Computed values

With DFT-r2SCAN, we obtain for orthorhombic PbAl2O4 [#40] a k²_max (thickness-shear mode) of 15.8 %, a thin-film piezo coefficient e31f (max.) of 0.98 C/m2 and a largest piezoelectric energy harvesting (PEH) figure of merit of 9.2 GPa.
Calculations on BaSi4O9 [P321] with DFT-r2SCAN yield a k²_max (thickness-shear mode) of 0.0 %, a thin-film piezo coefficient e31f (max.) of 0.03 C/m2 and a largest piezoelectric energy harvesting (PEH) figure of merit of 0 GPa.
With DFT-r2SCAN, we obtain for orthorhombic BaAlF5 [#19] a k²_max (thickness-shear mode) of 0.7 %, a thin-film piezo coefficient e31f (max.) of 0.15 C/m2 and a largest piezoelectric energy harvesting (PEH) figure of merit of 0.3 GPa.
Calculations on orthorhombic CsBeAsO4 [#33] with DFT-r2SCAN yield a k²_max (thickness-shear mode) of 3.2 %, a thin-film piezo coefficient e31f (max.) of 0.36 C/m2 and a largest piezoelectric energy harvesting (PEH) figure of merit of 2.3 GPa.
With r2SCAN+U and HSE06, we obtain for trigonal BaMnIrO6 [#149] a k²_max (thickness-shear mode) of 0.2 %, a thin-film piezo coefficient e31f (max.) of 0.22 C/m2 and a largest piezoelectric energy harvesting (PEH) figure of merit of 0.31 GPa.
Calculations on rhombohedral CaBiO3 [#146] with DFT-r2SCAN yield a k²_max (thickness-shear mode) of 7.5 %, a thin-film piezo coefficient e31f (max.) of 1.03 C/m2 and a largest piezoelectric energy harvesting (PEH) figure of merit of 4.7 GPa.
With r2SCAN+U and HSE06, we obtain for orthorhombic PbNi(SeO3)2 [#36] a k²_max (thickness-shear mode) of 37.9 %, a thin-film piezo coefficient e31f (max.) of 1.89 C/m2 and a largest piezoelectric energy harvesting (PEH) figure of merit of 17.5 GPa.
With DFT-r2SCAN, we obtain for La3Si2O7Cl3 [P21] a k²_max (thickness-shear mode) of 2.3 %, a thin-film piezo coefficient e31f (max.) of 0.30 C/m2 and a largest piezoelectric energy harvesting (PEH) figure of merit of 0.74 GPa.
With r2SCAN+U and HSE06, we obtain for InCrSbO6 [P42nm] a k²_max (thickness-shear mode) of 2.5 %, a thin-film piezo coefficient e31f (max.) of 0.93 C/m2 and a largest piezoelectric energy harvesting (PEH) figure of merit of 3.7 GPa.
Calculations on orthorhombic Ca3GeSe4 [#25] with r2SCAN+rVV10 and r2SCAN yield a k²_max (thickness-shear mode) of 9.5 %, a thin-film piezo coefficient e31f (max.) of 1.19 C/m2 and a largest piezoelectric energy harvesting (PEH) figure of merit of 4.5 GPa.
Calculations on rhombohedral Ti(SO4)2 [#146] with DFT-r2SCAN yield a k²_max (thickness-shear mode) of 1.9 %, a thin-film piezo coefficient e31f (max.) of 0.48 C/m2 and a largest piezoelectric energy harvesting (PEH) figure of merit of 1.7 GPa.
With DFT-r2SCAN, we obtain for Sr-hardystonite (Sr2ZnSi2O7) a k²_max (thickness-shear mode) of 0.1 %, a thin-film piezo coefficient e31f (max.) of 0.10 C/m2 and a largest piezoelectric energy harvesting (PEH) figure of merit of 0.2 GPa.
With DFT-r2SCAN, we obtain for orthorhombic Li3GaSiO5 [#33] a k²_max (thickness-shear mode) of 9.5 %, a thin-film piezo coefficient e31f (max.) of 0.69 C/m2 and a largest piezoelectric energy harvesting (PEH) figure of merit of 7.1 GPa.
Calculations on monoclinic AgCuGa2Te2Se2 [#5] with r2SCAN+rVV10 and r2SCAN yield a k²_max (thickness-shear mode) of 0.1 %, a thin-film piezo coefficient e31f (max.) of 0.08 C/m2 and a largest piezoelectric energy harvesting (PEH) figure of merit of 0.1 GPa.
With r2SCAN+rVV10 and r2SCAN, we obtain for Ag2HgGeTeS3 [Cm] a k²_max (thickness-shear mode) of 7.4 %, a thin-film piezo coefficient e31f (max.) of 0.59 C/m2 and a largest piezoelectric energy harvesting (PEH) figure of merit of 2.4 GPa.
Calculations on triclinic NiMn2SnO6 [#1] with r2SCAN+U and HSE06 yield a k²_max (thickness-shear mode) of 2.1 %, a thin-film piezo coefficient e31f (max.) of 0.55 C/m2 and a largest piezoelectric energy harvesting (PEH) figure of merit of 3.1 GPa.
With r2SCAN+rVV10 and r2SCAN, we obtain for tetragonal MgCdSe2 [#115] a k²_max (thickness-shear mode) of 3.3 %, a thin-film piezo coefficient e31f (max.) of 0.26 C/m2 and a largest piezoelectric energy harvesting (PEH) figure of merit of 1.0 GPa.
Calculations on Nb2RuPdSn2 [I-42d] with DFT-r2SCAN yield a k²_max (thickness-shear mode) of 4.4 %, a thin-film piezo coefficient e31f (max.) of 1.19 C/m2 and a largest piezoelectric energy harvesting (PEH) figure of merit of 4.4 GPa.
With DFT-r2SCAN, we obtain for BaSrMgWO6 [F-43m] a k²_max (thickness-shear mode) of 0.9 %, a thin-film piezo coefficient e31f (max.) of 0.43 C/m2 and a largest piezoelectric energy harvesting (PEH) figure of merit of 0.84 GPa.
With DFT-r2SCAN, we obtain for orthorhombic YSi3N5 [#19] a k²_max (thickness-shear mode) of 5.6 %, a thin-film piezo coefficient e31f (max.) of 1.18 C/m2 and a largest piezoelectric energy harvesting (PEH) figure of merit of 9.2 GPa.
Calculations on CuPt-ordered Ga2AsP with DFT-r2SCAN yield a k²_max (thickness-shear mode) of 0.5 %, a thin-film piezo coefficient e31f (max.) of 0.20 C/m2 and a largest piezoelectric energy harvesting (PEH) figure of merit of 0.4 GPa.
Calculations on Ca2MgAs2 [Cmc21] with r2SCAN+rVV10 and r2SCAN yield a k²_max (thickness-shear mode) of 6.1 %, a thin-film piezo coefficient e31f (max.) of 0.69 C/m2 and a largest piezoelectric energy harvesting (PEH) figure of merit of 3.4 GPa.
Calculations on trigonal NiTa2O6 [#150] with r2SCAN+U and HSE06 yield a k²_max (thickness-shear mode) of 0.5 %, a thin-film piezo coefficient e31f (max.) of 0.87 C/m2 and a largest piezoelectric energy harvesting (PEH) figure of merit of 4.0 GPa.
Calculations on rhombohedral Zn3Ga2Se6 [#146] with DFT-r2SCAN yield a k²_max (thickness-shear mode) of 0.2 %, a thin-film piezo coefficient e31f (max.) of 0.07 C/m2 and a largest piezoelectric energy harvesting (PEH) figure of merit of 0.06 GPa.
With DFT-r2SCAN, we obtain for tetragonal CdBeSe2 [#122] a k²_max (thickness-shear mode) of 0.2 %, a thin-film piezo coefficient e31f (max.) of 0.09 C/m2 and a largest piezoelectric energy harvesting (PEH) figure of merit of 0.1 GPa.
With r2SCAN+U and HSE06, we obtain for tetragonal MgCr5S8 [#119] a k²_max (thickness-shear mode) of 1.7 %, a thin-film piezo coefficient e31f (max.) of 0.26 C/m2 and a largest piezoelectric energy harvesting (PEH) figure of merit of 0.7 GPa.
Calculations on BiCrTiO6 [P42nm] with r2SCAN+U and HSE06 yield a k²_max (thickness-shear mode) of 2.7 %, a thin-film piezo coefficient e31f (max.) of 1.01 C/m2 and a largest piezoelectric energy harvesting (PEH) figure of merit of 4.6 GPa.
Calculations on orthorhombic Cu2V2O7 [#43] with PBEsol+U yield a k²_max (thickness-shear mode) of 0.8 %, a thin-film piezo coefficient e31f (max.) of 0.44 C/m2 and a largest piezoelectric energy harvesting (PEH) figure of merit of 1.7 GPa.
With r2SCAN+U and HSE06, we obtain for tetragonal KCoO2 [#122] a k²_max (thickness-shear mode) of 23.5 %, a thin-film piezo coefficient e31f (max.) of 2.42 C/m2 and a largest piezoelectric energy harvesting (PEH) figure of merit of 19.9 GPa.
With r2SCAN+U and HSE06, we obtain for triclinic SrCoRhO6 [#1] a k²_max (thickness-shear mode) of 1.1 %, a thin-film piezo coefficient e31f (max.) of 0.59 C/m2 and a largest piezoelectric energy harvesting (PEH) figure of merit of 1.9 GPa.
With DFT-r2SCAN, we obtain for tetragonal Li2SrGeS4 [#121] a k²_max (thickness-shear mode) of 2.8 %, a thin-film piezo coefficient e31f (max.) of 0.46 C/m2 and a largest piezoelectric energy harvesting (PEH) figure of merit of 2.4 GPa.
Calculations on cubic BiRhSe [#198] with DFT-r2SCAN yield a k²_max (thickness-shear mode) of 0.2 %, a thin-film piezo coefficient e31f (max.) of 0.25 C/m2 and a largest piezoelectric energy harvesting (PEH) figure of merit of 0.2 GPa.